Calculated properties

According to ωB97M-V/SMD//B3LYP-D4, the aqueous cleavage of the Si-O bond of Si(OH)3-OSi(OH)3 (a cluster model of SiO2) by acid hydrolysis with H3O⁺ (6 further explicit waters, etchant at 1 mol/L, associative path) (remark: this method missed its lab check; a lower path may exist; probably too high, as the hydronium must stay beside the bond) has a Gibbs energy barrier at 25 °C (largest rise from the reactants or any minimum reached first) of 75.9 kJ/mol, a log10 of the Eyring rate per bond in s⁻¹ (25 °C, 1 mol/L of etchant) of -0.5 and a log10 of the second-order Eyring rate constant per bond in L mol⁻¹ s⁻¹ (25 °C, dilute limit) of -0.5.